Calculated properties

exchange reaction MoF₅(g) + SiH₂Cl₂(g) → MoClF₄(g) + SiH₂ClF(g) by PBE0-D3(BJ)//ωB97X-D3(BJ) (remark: not checked against measurements) → activation enthalpy ΔH‡ at 298 K for the doublet pathway from isolated reactants 13.2 kJ/mol
protonolysis reaction SiH₂Cl₂(g) + N₂H₄(g) → SiHCl₂NHNH₂(g) + H₂(g) by r²SCAN-D4//ωB97X-D3(BJ) (remark: the same calculation in ωB97M-V missed its lab check on activation energies) → singlet TS enthalpy relative to isolated reactants (T = 298 K) 105.9 kJ/mol
gas-phase reaction Al(CH3CH(CH2)CH3)2(iPr-amd) → Al(CH3CH(CH2)CH3)(iPr-amd)(CH3) + CH3CHCH2, iPr-amd: N,N'-diisopropylacetamidinate by PBE0-D3(BJ) (remark: the same calculation in ωB97M-V missed its lab check on main-group barriers) → ΔH‡ at 298 K for one step 230.3 kJ/mol, one-step entropy of activation (298 K, 1 bar) -17 J/(mol K)
gas-phase reaction SiClI3 → SiClI + I2 by PBE0-D3(BJ)//ωB97M-V (remark: the same calculation in ωB97M-V missed its lab check on main-group barriers; the saddle lies below the separated products) → ΔH‡ at 298 K for one step 285.0 kJ/mol
ReF₅ + HF abstraction channel of the gas-phase H + ReF₆ reaction by r²SCAN-D4//ωB97X-D3(BJ) (remark: the same calculation in ωB97M-V missed its lab check on activation energies; strong spin-orbit coupling is left out) → enthalpy of activation at 298 K (triplet pathway, from separated reactants) -1.9 kJ/mol
gas-phase reaction SiH3(NSi2H6) + NH3 → SiH2(NH2)(NSi2H6) + H2, NSi2H6: disilylamido by PBE0-D3(BJ) (remark: not checked against measurements; the barrier from the reactants' complex may be much higher) → apparent enthalpy barrier of the single step at 298 K, relative to infinitely separated reactants 122.9 kJ/mol, entropy change from separated reactants to the transition state of one step (298 K, 1 bar) -156 J/(mol K)
gas-phase reaction NiCp2 + HF → NiCpF + CpH by CCSD(T)//PBE0-D3(BJ) (remark: not checked against measurements; the program warned about an electronic state; the barrier from the reactants' complex may be much higher) → apparent enthalpy barrier of the single step at 298 K, relative to infinitely separated reactants 99.2 kJ/mol
TiF₃ + CH₃F abstraction channel of the gas-phase TiF₄ + CH₃ reaction by PW6B95-D3(BJ)//ωB97X-D3(BJ) (remark: the same calculation in ωB97M-V missed its lab check on activation energies) → activation enthalpy ΔH‡ at 298 K for the doublet pathway from isolated reactants 94.7 kJ/mol
the gas-phase oxidative addition Co(CH2CHCH2)(CO)2 + NH3 → CoH(CH2CHCH2)(NH2)(CO)2 by CCSD(T)//ωB97X-D3(BJ) (remark: the same calculation in ωB97M-V missed its lab check on activation energies; a large T1 diagnostic; its basis overbinds saddles with such heavy atoms, so the barrier is probably too low) → singlet TS enthalpy relative to isolated reactants (T = 298 K) 123.9 kJ/mol
the gas-phase abstraction Ru(CH2CHCHCH2)(PhEt) + OH → Ru(cyclo[C(CHCH3)CHCHCHCHCH])(CH2CHCHCH2) + H2O, PhEt: ethylbenzene by PW6B95-D3(BJ)//ωB97X-D3(BJ) (remark: the same calculation in ωB97M-V missed its lab check on activation energies) → activation enthalpy ΔH‡ at 298 K for the doublet pathway from isolated reactants -58.2 kJ/mol
the gas-phase oxidative addition Ru(dmbd)(CO)2 + Si2H6 → Ru(SiH3)2(dmbd)(CO)2, dmbd: 2,3-dimethylbutadiene by PBE0-D3(BJ)//ωB97X-D3(BJ) (remark: the same calculation in ωB97M-V missed its lab check on activation energies) → singlet TS enthalpy relative to isolated reactants (T = 298 K) -32.3 kJ/mol
gas-phase reaction HfCl3(OiPr) → HfHCl3 + Me2CO by r²SCAN-D4//ωB97M-V (remark: not checked against measurements; the saddle lies below the separated products) → enthalpy of activation, ΔH‡, at T = 298 K for one step 183.8 kJ/mol
gas-phase reaction MoOF4 + SiH4 → Mo(O)HF3 + SiH3F by PBE0-D3(BJ) (remark: not checked against measurements) → apparent enthalpy barrier of the single step at 298 K, relative to infinitely separated reactants 88.8 kJ/mol, entropy change from separated reactants to the transition state of one step (298 K, 1 bar) -135 J/(mol K)
gas-phase reaction Al(NEt2)3 + H2O → Al(NEt2)2(OH) + HNEt2 by PBE0-D3(BJ) (remark: not checked against measurements; the saddle lies below the separated products; the reactants first form a complex; the barrier from the reactants' complex may be much higher) → apparent enthalpy barrier of the single step at 298 K, relative to infinitely separated reactants -63.6 kJ/mol, entropy change from separated reactants to the transition state of one step (298 K, 1 bar) -168 J/(mol K)
gas-phase protolysis Mo(CH2CHCH2)Cp(CO)2 + CH3OH → Mo(CH3O)Cp(CO)2 + CH3CHCH2 by r²SCAN-D4//ωB97X-D3(BJ) (remark: the same calculation in ωB97M-V missed its lab check on activation energies; part of the path wasn't followed, so the barrier may be higher) → singlet TS enthalpy relative to isolated reactants (T = 298 K) 62.4 kJ/mol
gas-phase reaction cyclo[CH2CH2CH2CH2CH2CH2CH2CH2] → cyclo[CH2CH2CH2CH2CH2CH2CHCH] + H2 by r²SCAN+rVV10//PBE0-D3(BJ) (remark: the same calculation in ωB97M-V missed its lab check on main-group barriers) → ΔH‡ at 298 K for one step 460.2 kJ/mol